Calculations on AgSnGaF₆ [P3] (+3% (0001) biaxial strain) with HSE06 yield a theoretical band gap E_g of 5.0 eV.

With PBEsol, we obtain for TiRu₂PtAl₂ [Cmmm] a formation energy from the elements of -0.9 eV per atom.

Calculations on Ga2Al2BP5 [R3m] with HSE06 yield a mean atomic volume of 19 Å3/atom.

Calculations on HfVNi₂Ge₄ [P4mm] with PET-OMat-S (machine-learned potential) yield a single-crystal elastic constant C44 of 84.77 GPa, a Poisson's ratio (Hill) of 0.291, a polycrystalline P-wave velocity of 5.061 km s⁻¹, a v_t (polycrystal) of 2.749 km s⁻¹ and a Debye temperature from elastic constants of 371.3 K.